Se_W in freestanding 1L WSe₂ (2H phase, biaxial strain ε = −2%) | rev-vdW-DF2 | most stable charge state for E_F at midgap: 0.00 e